Computed values

crystal	system	functional	result
transition state for the abstraction channel leading to B(CH2)(CH3)2 + CHF3 in the gas-phase reaction of B(CH3)3 with CF3	doublet-state reaction	ωB97X-D3(BJ)	magnitude of ν_imag 1546 1/cm; Σq_Hirshfeld (atoms of reactant 1) 0.02 e; spin density summed over the first reactant's atoms 0.46
transition state for the abstraction channel leading to Al(CH3CH)(C2H5)2 + NH3 in the gas-phase reaction of Al(C2H5)3 with NH2	doublet-state reaction	ωB97X-D3(BJ)	magnitude of ν_imag 1542 1/cm; length of the additional Al-N bond between the two reactants 1.93 angstrom; Mayer bond order of the extra aluminum–nitrogen bond connecting the two reactant fragments 0.72; Σq_Hirshfeld (atoms of reactant 1) 0.07 e; spin density summed over the first reactant's atoms 0.92